Calculated properties

[MACE-MPA-0 (machine-learned potential)] CsHI2 in I4/mcm: GH = 5.16 GPa, VRH Young's modulus = 13.00 GPa, elastic stiffness coefficient c11 = 16.68 GPa, elastic stiffness coefficient c12 = 7.95 GPa, elastic stiffness coefficient c13 = 4.83 GPa, elastic stiffness coefficient c33 = 13.57 GPa